According to Boltzmann equation in r2SCAN+rVV10, Mg3Al2Se6 (space group R-3m) (temperature: 300) has a mean phonon thermal conductivity κph at 300 K calculated using r2SCAN with van der Waals corrections of 4.98 W m⁻¹ K⁻¹, a mean relative phonon linewidth at 300 K (BTE, r2SCAN) of 2.04 % and a fractional contribution of intermode tunnelling to κph at T = 300 K from the phonon Boltzmann equation in r2SCAN of 3.42 %.
According to Boltzmann equation in r2SCAN+rVV10, ZrSnO4 (space group P2/c) (temperature: 300) has a mean phonon thermal conductivity κph at 300 K calculated using r2SCAN with van der Waals corrections of 12.0 W m⁻¹ K⁻¹, a 300 K lattice thermal conductivity (LTC) in the lowest-κ direction from r2SCAN Boltzmann transport calculations of 9.63 W m⁻¹ K⁻¹, a lattice thermal conductivity anisotropy ratio κ_max/κ_min at 300 K (BTE, r2SCAN) of 1.41, a mean relative phonon linewidth at 300 K (BTE, r2SCAN) of 1.35 % and a fractional contribution of intermode tunnelling to κph at T = 300 K from the phonon Boltzmann equation in r2SCAN of 3.18 %.
According to Boltzmann equation in r2SCAN+rVV10, Mg3ZnS4 (space group Pmn21) (temperature: 300) has a mean phonon thermal conductivity κph at 300 K calculated using r2SCAN with van der Waals corrections of 13.52 W m⁻¹ K⁻¹, a 300 K lattice thermal conductivity (LTC) in the lowest-κ direction from r2SCAN Boltzmann transport calculations of 11.93 W m⁻¹ K⁻¹, a lattice thermal conductivity anisotropy ratio κ_max/κ_min at 300 K (BTE, r2SCAN) of 1.20, a mean relative phonon linewidth at 300 K (BTE, r2SCAN) of 0.85 % and a fractional contribution of intermode tunnelling to κph at T = 300 K from the phonon Boltzmann equation in r2SCAN of 1.46 %.
According to Boltzmann equation in r2SCAN+rVV10, Mg2In2Te5 (space group C2) (temperature: 300) has a mean phonon thermal conductivity κph at 300 K calculated using r2SCAN with van der Waals corrections of 2.61 W m⁻¹ K⁻¹, a 300 K lattice thermal conductivity (LTC) in the lowest-κ direction from r2SCAN Boltzmann transport calculations of 2.21 W m⁻¹ K⁻¹, a lattice thermal conductivity anisotropy ratio κ_max/κ_min at 300 K (BTE, r2SCAN) of 1.50, a mean relative phonon linewidth at 300 K (BTE, r2SCAN) of 1.26 % and a fractional contribution of intermode tunnelling to κph at T = 300 K from the phonon Boltzmann equation in r2SCAN of 1.89 %.
At the Boltzmann equation in r2SCAN+rVV10 level, NaZn2AlS4 (space group Pmn21) (temperature: 300) shows a mean phonon thermal conductivity κph at 300 K calculated using r2SCAN with van der Waals corrections of 4.38 W m⁻¹ K⁻¹, a 300 K lattice thermal conductivity (LTC) in the lowest-κ direction from r2SCAN Boltzmann transport calculations of 3.62 W m⁻¹ K⁻¹, a lattice thermal conductivity anisotropy ratio κ_max/κ_min at 300 K (BTE, r2SCAN) of 1.43, a mean relative phonon linewidth at 300 K (BTE, r2SCAN) of 1.94 % and a fractional contribution of intermode tunnelling to κph at T = 300 K from the phonon Boltzmann equation in r2SCAN of 4.09 %.
According to Boltzmann equation in r2SCAN+rVV10, CaAs2P (space group P-1) (temperature: 300) (remark: without scattering by electrons) has a mean phonon thermal conductivity κph at 300 K calculated using r2SCAN with van der Waals corrections of 3.4 W m⁻¹ K⁻¹, a 300 K lattice thermal conductivity (LTC) in the lowest-κ direction from r2SCAN Boltzmann transport calculations of 2.49 W m⁻¹ K⁻¹ and a lattice thermal conductivity anisotropy ratio κ_max/κ_min at 300 K (BTE, r2SCAN) of 1.64.
According to Boltzmann equation in r2SCAN+rVV10, Hg2CdTe3 (space group Imm2) (temperature: 300) (remark: without scattering by electrons) has a mean phonon thermal conductivity κph at 300 K calculated using r2SCAN with van der Waals corrections of 0.70 W m⁻¹ K⁻¹, a 300 K lattice thermal conductivity (LTC) in the lowest-κ direction from r2SCAN Boltzmann transport calculations of 0.62 W m⁻¹ K⁻¹ and a lattice thermal conductivity anisotropy ratio κ_max/κ_min at 300 K (BTE, r2SCAN) of 1.12.
According to Boltzmann equation in r2SCAN+rVV10, AgZn2InTe4 (space group I-4) (temperature: 300) has a mean phonon thermal conductivity κph at 300 K calculated using r2SCAN with van der Waals corrections of 3.76 W m⁻¹ K⁻¹, a 300 K lattice thermal conductivity (LTC) in the lowest-κ direction from r2SCAN Boltzmann transport calculations of 3.50 W m⁻¹ K⁻¹, a lattice thermal conductivity anisotropy ratio κ_max/κ_min at 300 K (BTE, r2SCAN) of 1.11, a mean relative phonon linewidth at 300 K (BTE, r2SCAN) of 1.72 % and a fractional contribution of intermode tunnelling to κph at T = 300 K from the phonon Boltzmann equation in r2SCAN of 2.29 %.